formula; space group; system; method; remark; calculated minimum direct band gap [eV]; measured
RbO3Cl; P21/m; -; HSE06@PBE; -; 7.221; -
SiGe; C2/m; +0.75% biaxial strain in the (100) plane; PBE0@PBE; -; 1.655; -
tetragonal perovskite BaTiO3; -; -; GW (G₀W₀@PBE); -; 3.721; smallest direct gap 3.05 eV (298 K, optical absorption)
LiNbO3-type MgSiO3; -; -; hybrid DFT (HSE06); -; 7.487; MgSiO3 (enstatite, Pbca): band gap 8.8 eV (300 K, normal-incidence specular reflectance)
Sn2Ge2SeTe3; No. 8; +0.75% uniaxial strain along [001]; HSE06@PBE; -; 0.731; -
ScIn2GaO6; No. 146; +2% uniaxial strain along [1-100]; hybrid DFT (HSE06); -; 4.160; -
HfGeO4; No. 115; on the lattice of HfSnO4; HSE06@PBE; -; 1.663; -
MgCdCl4; -; sheet, +0.75% biaxial strain in its plane; HSE06@PBE; -; 5.744; -
Ba2ZrPbO6; No. 123; +0.5% biaxial strain in the (110) plane; HSE06@PBE; -; 3.035; -
BaSrPb2O6; No. 44; -; PBE+U; -; 0.435; -
In4Ga4SSe7; No. 156; at 8 GPa; DFT (r2SCAN); -; 1.351; -
CdHgZnS3; No. 44; -; AM05; -; 0.885; -
KLaTi2O6; No. 123; -; WC; -; 2.071; -
wurtzite AlSb; -; -; GW (G₀W₀@PBE); -; 1.580; AlSb (F-43m): smallest direct gap 2.22 eV (single crystal, 300 K, p-type, electroreflectance)
PbSi2N4; No. 74; -; PBEsol+D3; doubtful: the gap is so narrow that the bands may be crossed or inverted; 0.118; -
ordered CdS0.5Te0.5; No. 156; -; B3LYP; -; 1.266; -
Sn4Ge4Te9S3; No. 1; -; rVV10; -; 0.419; -
SrSeS; No. 9; on the lattice of BaSeS; PBE0@PBE; -; 2.556; -
ordered InP0.75As0.25; No. 8; -; DFT-PBE; doubtful: the gap is so narrow that the bands may be crossed or inverted; 0.128; -
GaAlN2; P3m1; -3% biaxial strain in the (0001) plane, other dimensions held; DFT-PBEsol; -; 2.848; -
Cu4CdMgSn2S8; No. 111; -; r2SCANh; -; 1.142; -
PbAs2CSe5; No. 156; -; hybrid DFT (HSE06); -; 0.406; -
ordered Hg0.25Mg0.75S; No. 6; at 4.5 GPa; PW91; -; 2.003; -
TiGeO4; No. 65; +0.8% biaxial strain in the (001) plane; B3LYP; -; 3.090; -
CdHgS2; R3m; +1% uniaxial strain along [11-20]; DFT-PBE; doubtful: the gap is so narrow that the bands may be crossed or inverted; 0.106; -
YSc2InN4; No. 10; -; GW (G₀W₀@PBE); -; 1.503; -
ordered Hf0.5Zr0.5O2; No. 115; -1.6% biaxial strain in the (110) plane; DFT-PBEsol; -; 4.196; -
SnZnO2; Cmc21; -; hybrid DFT (HSE06); -; 2.207; -
cubic KCdF3; No. 221; -; GW (G₀W₀@PBE); -; 7.665; -
GeSnS2Se2; -; sheet, +1.2% biaxial strain in its plane; PBE+D3(BJ); -; 0.441; -
zinc-blende BSb; -; -; DFT-PBE; -; 2.428; -
Hf3SnO8; No. 38; -; PBE0; -; 5.426; -